## CoSi2 [Fm-3m], isolated 1.84 nm thick (111) slab, 18-atomic-layer slab, both surfaces Si-terminated, unrelaxed spacing of 0.77 Å to the subsurface Co layer, ordered N adlayer (8.2 atoms/nm²) on the top surface, T = 300 K, transport along [1-21]
RPBE on rescaled r2SCAN geometries results
remark: not checked against measurements
G_ball/W (ΔEF = -0.2 eV): 16.3 G₀/nm
G_ball/W (ΔEF = -0.1 eV): 15.2 G₀/nm
G_ball/W (ΔEF = +0.1 eV): 14.5 G₀/nm
G_ball/W (ΔEF = +0.2 eV): 13.4 G₀/nm

## Os [P6_3/mmc], isolated 0.22 nm thick (0001) slab, thickness 1 ML, temperature 300 K, current direction [11-20]
PBEsol on rescaled r2SCAN geometries results
remark: not checked against measurements; the relaxation wasn't fully converged; functionals differ widely on its moments
G_ball/W: 11.2 G₀/nm
ballistic conductance per unit area: 4.02 ×10¹⁵ S/m²
ballistic conductance per unit area normalised by its bulk value: 3.38
(σ/τ)/(σ/τ)_bulk at equal constant τ: 3.72
majority-spin ballistic conductance fraction G_maj/(G_maj + G_min): 45 %

## NiSi2 [Fm-3m], isolated 0.76 nm thick (110) slab, 4 ML, T = 300 K, I ∥ [001]
RPBE on rescaled r2SCAN geometries results
remark: not checked against measurements
G_ball/W (ΔEF = -0.2 eV): 3.48 G₀/nm
G_ball/W (ΔEF = -0.1 eV): 3.81 G₀/nm
G_ball/W (ΔEF = +0.1 eV): 6.22 G₀/nm
G_ball/W (ΔEF = +0.2 eV): 6.60 G₀/nm

## AlRu [Pm-3m], isolated 1.94 nm thick (100) slab, thickness 13 atomic layers, two Al-terminated surfaces, T = 300 K, I ∥ [011]
RPBE on rescaled r2SCAN geometries results
remark: not checked against measurements
G_ball/W (ΔEF = -0.2 eV): 31.2 G₀/nm
G_ball/W (ΔEF = -0.1 eV): 28.4 G₀/nm
G_ball/W (ΔEF = +0.1 eV): 22.1 G₀/nm
G_ball/W (ΔEF = +0.2 eV): 18.2 G₀/nm

## Ir [Fm-3m], free-standing 0.67 nm thick (111) film, 3 atomic layers, with 7.8 F atoms/nm² adsorbed in an ordered layer on the top face, 300 K, current along [10-1]
r2SCAN results
remark: not checked against measurements
G_ball/W: 13.3 G₀/nm
ballistic conductance per unit area: 1.54 ×10¹⁵ S/m²
ballistic conductance per unit area normalised by its bulk value: 0.769
(σ/τ)/(σ/τ)_bulk at equal constant τ: 0.578
ballistic conductance normalised by that of the bare film for the same transport direction: 0.733

## MoSi2 [I4/mmm], free-standing 0.23 nm thick (110) film, 1 atomic layer, 300 K, current along [1-1-1]
r2SCAN results
remark: not checked against measurements; magnetic here, unlike the bulk, perhaps spuriously
G_ball/W (ΔEF = -0.2 eV): 4.47 G₀/nm
G_ball/W (ΔEF = -0.1 eV): 4.60 G₀/nm
G_ball/W (ΔEF = +0.1 eV): 5.15 G₀/nm
G_ball/W (ΔEF = +0.2 eV): 4.97 G₀/nm

## Si2Ti [Cmcm], isolated 0.46 nm thick (110) slab, 8 atomic layers, symmetric Si termination, as-cut d12 = 0.40 Å to the subsurface Si layer, T = 300 K, I ∥ [1-10]
r2SCAN results
remark: not checked against measurements
G_ball/W (ΔEF = -0.2 eV): 2.15 G₀/nm
G_ball/W (ΔEF = -0.1 eV): 3.19 G₀/nm
G_ball/W (ΔEF = +0.1 eV): 4.09 G₀/nm
G_ball/W (ΔEF = +0.2 eV): 3.33 G₀/nm

## Mo [Im-3m], isolated 1.78 nm thick (110) slab, 8 atomic layers thick, top surface covered by an ordered hydrogen overlayer at 7.1 atoms nm⁻², T = 300 K, current ∥ [1-1-1]
RPBE on rescaled r2SCAN geometries results
remark: not checked against measurements
G_ball/W: 28.3 G₀/nm
ballistic conductance per unit area: 1.22 ×10¹⁵ S/m²
ballistic conductance per unit area normalised by its bulk value: 1.00
(σ/τ)/(σ/τ)_bulk at equal constant τ: 0.737
ballistic conductance normalised by that of the bare film for the same transport direction: 0.927

## MoP [P-6m2], free-standing 0.84 nm thick (10-10) film, 6 atomic layers, unlike faces with the top one P-terminated, with 9.7 F atoms/nm² adsorbed in an ordered layer on the top face, 300 K, current along [0001]
RPBE on rescaled r2SCAN geometries results
remark: not checked against measurements
G_ball/W: 8.16 G₀/nm
ballistic conductance per unit area: 0.747 ×10¹⁵ S/m²
ballistic conductance per unit area normalised by its bulk value: 1.01
(σ/τ)/(σ/τ)_bulk at equal constant τ: 0.552
ballistic conductance normalised by that of the bare film for the same transport direction: 0.988

## Al3Sc [Pm-3m], isolated 1.89 nm thick (111) slab, 8 atomic layers thick, top surface covered by an ordered oxygen overlayer at 3.5 atoms nm⁻², T = 300 K, current ∥ [1-21]
PBEsol on rescaled r2SCAN geometries results
remark: not checked against measurements
G_ball/W: 8.23 G₀/nm
ballistic conductance per unit area: 0.339 ×10¹⁵ S/m²
ballistic conductance per unit area normalised by its bulk value: 0.598
(σ/τ)/(σ/τ)_bulk at equal constant τ: 0.330
ballistic conductance normalised by that of the bare film for the same transport direction: 0.913

## Si2V [P6_222], isolated 0.35 nm thick (10-10) slab, 5 atomic layers, symmetric Si termination, as-cut d12 = 0.64 Å to the subsurface Si layer, T = 300 K, I ∥ [0001]
r2SCAN results
remark: not checked against measurements; magnetic here, unlike the bulk, perhaps spuriously; functionals differ widely on its moments
G_ball/W: 3.12 G₀/nm
ballistic conductance per unit area: 0.694 ×10¹⁵ S/m²
ballistic conductance per unit area normalised by its bulk value: 1.72
(σ/τ)/(σ/τ)_bulk at equal constant τ: 2.68
majority-spin ballistic conductance fraction G_maj/(G_maj + G_min): 38 %

## Ru [P63/mmc], free-standing 1.88 nm thick (10-10) film, 16 atomic layers, both faces Ru-terminated and cut 0.78 Å above the next layer, 300 K, current along [0001]
RPBE on rescaled r2SCAN geometries results
remark: not checked against measurements; functionals differ widely on its moments
G_ball/W (ΔEF = -0.2 eV): 29.1 G₀/nm
G_ball/W (ΔEF = -0.1 eV): 27.9 G₀/nm
G_ball/W (ΔEF = +0.1 eV): 25.7 G₀/nm
G_ball/W (ΔEF = +0.2 eV): 27.5 G₀/nm

## CoSi [P2_13], isolated 1.1 nm thick (100) slab, 20 atomic layers, both surfaces Co/Si-terminated and cut 1.32 Å above the next Co/Si plane, T = 300 K, transport along the higher-conductivity in-plane <100> direction
r2SCAN results
remark: not checked against measurements; magnetic here, unlike the bulk, perhaps spuriously; functionals differ widely on its moments
G_ball/W: 2.37 G₀/nm
ballistic conductance per unit area: 0.168 ×10¹⁵ S/m²
ballistic conductance per unit area normalised by its bulk value: 2.55
(σ/τ)/(σ/τ)_bulk at equal constant τ: 2.69
majority-spin ballistic conductance fraction G_maj/(G_maj + G_min): 50 %

## CuAl2 [I4/mcm], free-standing 1.84 nm thick (110) film, 17 atomic layers, both faces Al-terminated and cut 1.35 Å above the next Al layer, with 4.9 N atoms/nm² adsorbed in an ordered layer on the top face, 300 K, current along [001]
r2SCAN results
remark: not checked against measurements
G_ball/W: 13.2 G₀/nm
ballistic conductance per unit area: 0.558 ×10¹⁵ S/m²
ballistic conductance per unit area normalised by its bulk value: 0.500
(σ/τ)/(σ/τ)_bulk at equal constant τ: 0.314
ballistic conductance normalised by that of the bare film for the same transport direction: 0.679

## Pt [Fm-3m], isolated 1.8 nm thick (110) slab, 13 ML, T = 300 K, I ∥ [1-10]
RPBE on rescaled PBEsol geometries results
remark: not checked against measurements
G_ball/W: 42.6 G₀/nm
ballistic conductance per unit area: 1.80 ×10¹⁵ S/m²
ballistic conductance per unit area normalised by its bulk value: 0.896
(σ/τ)/(σ/τ)_bulk at equal constant τ: 0.732

## NiAl [Pm-3m], free-standing 0.74 nm thick (111) film, 9 atomic layers, both faces Al-terminated, with 7.1 H atoms/nm² adsorbed in an ordered layer on the top face, 300 K, current along [10-1]
r2SCAN results
remark: not checked against measurements
G_ball/W: 6.47 G₀/nm
ballistic conductance per unit area: 0.675 ×10¹⁵ S/m²
ballistic conductance per unit area normalised by its bulk value: 0.656
(σ/τ)/(σ/τ)_bulk at equal constant τ: 0.607
ballistic conductance normalised by that of the bare film for the same transport direction: 0.702